First-principles data

PBE0-D3(BJ) on r²SCAN+rVV10 geometries predicts that one CO molecule in amorphous SiO2 network (at one cell's bottleneck, in a ring of 9 Si and 9 O atoms, centred 2.25 Å from the nearest atom of the undisturbed glass, closest contact C to O 2.56 Å) (remark: not checked against measurements; a learned potential made the glass) has an Ea for permeation (highest transition state on the easiest route through the glass vs. the free gas) of 0.78 eV and an activation energy for diffusion, from the most stable site to the top of the easiest path through the glass of 1.13 eV.
rev-vdW-DF2 on r²SCAN+rVV10 geometries gives one HF molecule in a-C:H network whose H atomic fraction is 36% (represented by C96H54) (at one cell's bottleneck, in a ring of 24 C atoms, centred 1.69 Å from the nearest atom of the undisturbed glass, closest contact H to C 1.76 Å) (remark: not checked against measurements; the glass is a bond-switching model) an Ea for permeation (highest transition state on the easiest route through the glass vs. the free gas) of 0.32 eV and an activation energy for diffusion, from the most stable site to the top of the easiest path through the glass of 0.86 eV.
r²SCAN+rVV10 gives one triplet O2 molecule in BPSG oxide with atomic ratios B/Si = 3/14 and P/Si = 2/14 (simulation cell Si28B6P4O75) (remark: not checked against measurements; the glass is a bond-switching model; the search can miss sites where the gas takes an electron or reacts) a median permeation activation energy EP (5 cells, maximum along the most favorable pathway through the glass, measured from the free gas) of 0.46 eV, a ZPE-corrected permeation barrier (highest point on the lowest-barrier path through the glass, relative to the free gas, median of 5 cells) of 0.51 eV, a median percolation barrier for diffusion through 5 glass cells, each measured from its deepest site of 0.71 eV and an E_diff incl. ZPE (top of easiest path through the glass vs. lowest site, median of 5 cells) of 0.73 eV.
PBE0-D3(BJ) on r²SCAN+rVV10 geometries predicts that one triplet O2 molecule in amorphous silicon oxyfluoride (SiOF) whose F atomic fraction is 7% (represented by Si36F8O68) (remark: not checked against measurements; the glass is a bond-switching model; the search can miss sites where the gas takes an electron or reacts; in some cells the top is approximate, as no saddle converged) has a median permeation activation energy EP (5 cells, maximum along the most favorable pathway through the glass, measured from the free gas) of 0.48 eV and a median percolation barrier for diffusion through 5 glass cells, each measured from its deepest site of 0.69 eV.
r²SCAN on r²SCAN+rVV10 geometries predicts that one HCl molecule in amorphous SiC:H dielectric whose H atomic fraction is 42% (represented by Si40C44H60) (at one cell's bottleneck, centred 1.48 Å from the nearest atom of the undisturbed glass, closest contact H to H 0.96 Å) (remark: not checked against measurements; the glass is a bond-switching model; for the intact gas, which may also react with the glass; the gas reacts beyond the saddle) has an Ea for permeation (highest transition state on the easiest route through the glass vs. the free gas) of 2.71 eV and an activation energy for diffusion, from the most stable site to the top of the easiest path through the glass of 2.16 eV.
r²SCAN on r²SCAN+rVV10 geometries predicts that one Xe atom in a-SiO2 with OH:Si = 1:6 (Si36O75H6 cell) (at one cell's bottleneck, centred 1.1 Å from the nearest atom of the undisturbed glass, closest contact Xe to H 2.69 Å) (remark: not checked against measurements; the glass is a bond-switching model) has an Ea for permeation (highest transition state on the easiest route through the glass vs. the free gas) of 1.76 eV and an activation energy for diffusion, from the most stable site to the top of the easiest path through the glass of 1.48 eV.
r²SCAN+rVV10 gives one He atom in Si32P4O74 supercell representing PSG with Si/P = 8 (at one cell's bottleneck, in a ring of 12 Si, 1 P and 13 O atoms, centred 2.22 Å from the nearest atom of the undisturbed glass, closest contact He to O 2.33 Å) (remark: not checked against measurements; the glass is a bond-switching model) an Ea for permeation (highest transition state on the easiest route through the glass vs. the free gas) of 0.20 eV, an activation energy for diffusion, from the most stable site to the top of the easiest path through the glass of 0.24 eV and a zero-point energy correction to the permeation barrier of 0.04 eV.
r²SCAN+rVV10 gives one N2 molecule in amorphous SiOCN with 11 at.% H (Si40O40N18C10H14 model) (remark: not checked against measurements; the glass is a bond-switching model; for the intact gas, which may also react with the glass) a median permeation activation energy EP (5 cells, maximum along the most favorable pathway through the glass, measured from the free gas) of 0.80 eV, a ZPE-corrected permeation barrier (highest point on the lowest-barrier path through the glass, relative to the free gas, median of 5 cells) of 0.86 eV, a median percolation barrier for diffusion through 5 glass cells, each measured from its deepest site of 1.10 eV and an E_diff incl. ZPE (top of easiest path through the glass vs. lowest site, median of 5 cells) of 1.14 eV.
r²SCAN on r²SCAN+rVV10 geometries gives one Ar atom in Si27C18O45H54 model of porous organosilicate glass (SiCOH) with two methyls for every three silicon atoms (at one cell's bottleneck, centred 3.16 Å from the nearest atom of the undisturbed glass, closest contact Ar to H 3.19 Å) (remark: not checked against measurements; the glass is a bond-switching model; the top is approximate, as no saddle converged) an Ea for permeation (highest transition state on the easiest route through the glass vs. the free gas) of -0.03 eV and an activation energy for diffusion, from the most stable site to the top of the easiest path through the glass of 0.03 eV.
r²SCAN on r²SCAN+rVV10 geometries gives one H2O molecule in organosilicate glass (SiCOH) with CH2 as a quarter of its bridges (modelled as Si32C16O48H32) (at one cell's bottleneck, centred 1.75 Å from the nearest atom of the undisturbed glass, closest contact H to O 1.89 Å) (remark: not checked against measurements; the glass is a bond-switching model) an Ea for permeation (highest transition state on the easiest route through the glass vs. the free gas) of -0.03 eV and an activation energy for diffusion, from the most stable site to the top of the easiest path through the glass of 0.41 eV.
rev-vdW-DF2 on r²SCAN+rVV10 geometries predicts that one H2 molecule in a-SiN:H ([H] = 20 at.%, cell composition Si44N62H26) (at one cell's bottleneck, in a ring of 10 Si and 10 N atoms, centred 1.68 Å from the nearest atom of the undisturbed glass, closest contact H to H 1.94 Å) (remark: not checked against measurements; the glass is a bond-switching model) has an Ea for permeation (highest transition state on the easiest route through the glass vs. the free gas) of 0.54 eV and an activation energy for diffusion, from the most stable site to the top of the easiest path through the glass of 0.71 eV.
r²SCAN+rVV10 predicts that one Cl2 molecule in low-k organosilicate glass (SiCOH) with a 1:3 CH3:Si ratio (Si30C10O55H30 supercell) (at one cell's bottleneck, in a ring of 13 Si and 13 O atoms, centred 1.66 Å from the nearest atom of the undisturbed glass, closest contact Cl to H 2.61 Å) (remark: not checked against measurements; the glass is a bond-switching model; a lower path may be missing) has an Ea for permeation (highest transition state on the easiest route through the glass vs. the free gas) of 0.65 eV, an activation energy for diffusion, from the most stable site to the top of the easiest path through the glass of 1.20 eV and a zero-point energy correction to the permeation barrier of 0.03 eV.
PBE0-D3(BJ) on r²SCAN+rVV10 geometries gives one Ne atom in amorphous SiBCN with 8 at.% H (Si28B24N54C8H10 model) (at one cell's bottleneck, in a ring of 7 Si, 2 B and 9 N atoms, centred 1.73 Å from the nearest atom of the undisturbed glass, closest contact Ne to H 1.84 Å) (remark: not checked against measurements; the glass is a bond-switching model; the top is approximate, as no saddle converged) an Ea for permeation (highest transition state on the easiest route through the glass vs. the free gas) of 0.20 eV and an activation energy for diffusion, from the most stable site to the top of the easiest path through the glass of 0.30 eV.
rev-vdW-DF2 on r²SCAN+rVV10 geometries predicts that one H2 molecule in amorphous Ta2O5 network (at one cell's bottleneck, in a ring of 8 Ta and 8 O atoms, centred 1.5 Å from the nearest atom of the undisturbed glass, closest contact H to O 1.86 Å) (remark: not checked against measurements; a learned potential made the glass; bonds of the glass change; a lower path may be missing; the top is approximate, as no saddle converged) has an Ea for permeation (highest transition state on the easiest route through the glass vs. the free gas) of 1.22 eV and an activation energy for diffusion, from the most stable site to the top of the easiest path through the glass of 1.28 eV.
rev-vdW-DF2 on r²SCAN+rVV10 geometries predicts that one Kr atom in non-crystalline sp² BN (at one cell's bottleneck, in a ring of 7 B and 7 N atoms, centred 0.92 Å from the nearest atom of the undisturbed glass, closest contact Kr to B 1.93 Å) (remark: not checked against measurements; the glass is a bond-switching model; bonds of the glass change) has an Ea for permeation (highest transition state on the easiest route through the glass vs. the free gas) of 6.19 eV and an activation energy for diffusion, from the most stable site to the top of the easiest path through the glass of 6.43 eV.
rev-vdW-DF2 on r²SCAN+rVV10 geometries gives one H2 molecule in amorphous ZrO2 network (at one cell's bottleneck, in a ring of 4 Zr and 4 O atoms, centred 0.8 Å from the nearest atom of the undisturbed glass, closest contact H to O 1.92 Å) (remark: not checked against measurements; a learned potential made the glass; bonds of the glass change; for the intact gas, which may also react with the glass) an Ea for permeation (highest transition state on the easiest route through the glass vs. the free gas) of 2.02 eV and an activation energy for diffusion, from the most stable site to the top of the easiest path through the glass of 1.90 eV.
r²SCAN on r²SCAN+rVV10 geometries predicts that one CO molecule in amorphous Si4O5N2 network (at one cell's bottleneck, in a ring of 7 Si, 3 N and 4 O atoms, centred 2.12 Å from the nearest atom of the undisturbed glass, closest contact C to O 2.42 Å) (remark: not checked against measurements; a learned potential made the glass; for the intact gas, which may also react with the glass) has an Ea for permeation (highest transition state on the easiest route through the glass vs. the free gas) of 2.31 eV and an activation energy for diffusion, from the most stable site to the top of the easiest path through the glass of 2.19 eV.
r²SCAN+rVV10 predicts that one H2O molecule in silicon oxycarbide (amorphous, 9 at% C, 0 at% H, model formula Si42C10O64) (at one cell's bottleneck, centred 2.4 Å from the nearest atom of the undisturbed glass, closest contact H to O 1.98 Å) (remark: not checked against measurements; the glass is a bond-switching model; for the intact gas, which may also react with the glass; the gas only turns or shifts at the saddle; the top is approximate, as no saddle converged) has an Ea for permeation (highest transition state on the easiest route through the glass vs. the free gas) of -0.12 eV, an activation energy for diffusion, from the most stable site to the top of the easiest path through the glass of 0.70 eV and a zero-point energy correction to the permeation barrier of 0.08 eV.
r²SCAN on r²SCAN+rVV10 geometries gives one Ar atom in hydrogenated amorphous silicon, with 10% H (modelled as H12Si108) (at one cell's bottleneck, in a ring of 12 Si atoms, centred 1.52 Å from the nearest atom of the undisturbed glass, closest contact Ar to H 2.39 Å) (remark: not checked against measurements; a learned potential made the glass; bonds of the glass change) an Ea for permeation (highest transition state on the easiest route through the glass vs. the free gas) of 4.66 eV and an activation energy for diffusion, from the most stable site to the top of the easiest path through the glass of 4.57 eV.
r²SCAN on r²SCAN+rVV10 geometries gives one H2 molecule in amorphous Nb2O5 network (at one cell's bottleneck, in a ring of 6 Nb and 6 O atoms, centred 1.95 Å from the nearest atom of the undisturbed glass, closest contact H to O 1.93 Å) (remark: not checked against measurements; a learned potential made the glass) an Ea for permeation (highest transition state on the easiest route through the glass vs. the free gas) of 0.81 eV and an activation energy for diffusion, from the most stable site to the top of the easiest path through the glass of 0.86 eV.
r²SCAN on r²SCAN+rVV10 geometries predicts that one CO molecule in hydrogenated amorphous silicon carbon nitride (SiCN:H) with 21 at.% H (model composition Si46N32C26H28) (remark: not checked against measurements; the glass is a bond-switching model; for the intact gas, which may also react with the glass; may be too low, as a cell with no path isn't counted; in some cells the gas reacts beyond the saddle) has a median permeation activation energy EP (3 cells, maximum along the most favorable pathway through the glass, measured from the free gas) of 1.68 eV.